Simulation summary

AlGa5N4P2 [R3, #146], neutral N interstitial, 24 atoms per supercell by DFT-r2SCAN => maximum host-atom displacement 0.567 angstrom
ZrIBr [Cm, #8] by DFT (LDA) => V/N 27.2 Å³ per atom
ScLuLa2O6(11-20) surface [P3m1, #156], 5.6-Å-thick slab by DFT-HSE06 => average nearest-neighbor distance 2.112 angstrom, film thickness measured between the outermost atomic centers 4.400 angstrom, minimum distance between any two atoms 1.889 angstrom
Lu2CsBr7 [Cmmm, #65] by LAK (remark: doubtful) => hole effective mass (harmonic mean over directions) 1.960 m₀
RbO8 [P4/mmm], neutral Rb vacancy, 36-atom cell, O-rich by HSE06+D3(BJ) (remark: doubtful: it includes the strain energy of another functional's geometry) => ΔE_f 3.28 eV
Co5Ru4NbTa2 [Pm, #6], neutral Ru-site vacancy (next to 6 Co, 1 Nb, 2 Ru and 3 Ta), 24 atoms per supercell by DFT-HSE06 => electronic density of states near the Fermi level (within about 0.4 eV) 0.630 states/eV per atom
NaSbS2, slab model of the (001) surface, thickness of about 11 Å, with substitution of the outermost Na by Li by optB86b-vdW => calculated band gap 0.52 eV
HgCd2S2Se(010) surface [Imm2, #44], 8.4-Å-thick slab by rev-vdW-DF2 => calculated smallest valence-to-conduction band gap at the same k-point 0.991 eV
MgCN2 [R-3m, #166], Y-on-Mg substitution, on 1 of 16 sublattice sites by HSE06+SOC (remark: doubtful: the k-mesh, or the interpolation on it, may be too coarse) => calculated largest energy gap near the Fermi level 4.351 eV, total spin magnetic moment of the cell 0.996 μ_B, largest atomic spin magnetic moment 0.320 μ_B
Zn6Zr2Ca [P6/mmm, #191], neutral Zr-site vacancy, 27 atoms per supercell, pure elements as reference by DFT (LDA) (remark: doubtful: it includes the strain energy of another functional's geometry) => ΔE_f 3.69 eV
MnVCo4Sn6 [Immm] by SevenNet-0 (machine-learned potential) => formation energy -0.11 eV per atom
InCu4Ti3 [P4/mmm, #123], Zn-on-In substitution, on 1 of 4 sublattice sites by PET-OMat-S (machine-learned potential) => energy of substitution -0.13 eV
Ir5Mo(010) surface [C2/m, #12], 7.7-Å-thick slab by DFT-PBEsol => work function Φ 5.29 eV
ZnMg2CaN [P4/mmm, #123] by HSE12s => V/N 18.1 Å³ per atom
Al3CoNb2(10-10) surface [P63/mmc, #194], 13.3-Å-thick slab by optB86b-vdW (remark: doubtful: it includes the strain energy of another functional's geometry) => E_surf 2.22 J m-2
NiYb2BaO5, slab model of the (100) surface, thickness of about 7 Å, with substitution of the outermost Ni by Pt by MGGAC (remark: 4f moments left out) => magnetization M 0.11 Bohr magnetons per atom
SnMnSb2O8 [Cmmm, #65] by DFT-PBEsol (remark: not the ground state; without LO-TO splitting) => highest-frequency Γ mode without LO–TO splitting 664 1/cm
Cu3Pd13 [Amm2, #38], neutral Pd on the Cu site (next to 2 Cu and 10 Pd), 32 atoms per supercell by DFT-HSE06 => electronic density of states near the Fermi level (within about 0.4 eV) 1.009 states/eV per atom
Fe8Nb3Ta [R3m, #160], Co-on-Fe substitution (site 2 of 4), on 1 of 32 sublattice sites by DFT-r2SCAN => energy of substitution -0.15 eV
Nb5Te4 [I4/m, #87], Ta-on-Nb substitution (12-fold site), on 1 of 15 sublattice sites by DFT-HSE06 => electronic density of states near the Fermi level (within about 0.4 eV) 0.476 states/eV per atom
Y4Ir4Ga [C2/m], neutral Ga-on-Ir antisite (10-fold site), 27-atom cell by TM => electronic density of states near the Fermi level (within about 0.4 eV) 0.628 states/eV per atom
In5NiLa3 [P31m, #157], neutral Ni on the In site (9-fold site), 27 atoms per supercell, pure elements as reference by DFT-HSE06 (remark: doubtful: it includes the strain energy of another functional's geometry) => ΔE_f 0.89 eV
Ga4Al4Te3Se5 [P3m1], Sb substituting for Te (site 1 of 3), 1 in 9 by PBEsol+D3 => calculated energy gap between occupied and unoccupied states 0.000 eV
NiHf4Si [P4/mcc, #124], Al-on-Ni substitution, on 1 of 4 sublattice sites by DFT-PBEsol => energy of substitution 0.45 eV
CoIrSc2(110) surface [Fm-3m, #225], 11.1-Å-thick slab by optB88-vdW => magnetization M 0.08 Bohr magnetons per atom
anti-CdI2-type Ti2O [P-3m1], S substituting for O, 1 in 9 by DFT (LDA) => energy of substitution 4.07 eV
TiHfN [P3m1, #156], neutral Ti on the Hf site, 27 atoms per supercell, pure elements as reference by PET-MAD-S 1.6 (machine-learned potential) => ΔE_f -0.18 eV
AmCl3 [P63/m], (0001) surface, 8.2 Å film by DFT-HSE06 => VBM depth below vacuum 7.58 eV
HgAsP [P3m1, #156] by DFT-r2SCAN (remark: doubtful: it includes the strain energy of another functional's geometry) => formation energy 0.07 eV per atom
Cr5Fe3 [Cmmm], (010) surface, 9.9 Å film by DFT-PBEsol (remark: doubtful) => magnetization M 0.74 Bohr magnetons per atom
Fr4RbBr5 [Immm], (100) surface, 10.2 Å film by DFT-r2SCAN => E_surf 0.18 J m-2
Al3Ga5As2Sb6 [Pm, #6], neutral Sb on the Ga site (site 5 of 5), 32 atoms per supercell, pure elements as reference by DFT (LDA) (remark: doubtful: it includes the strain energy of another functional's geometry) => ΔE_f 1.20 eV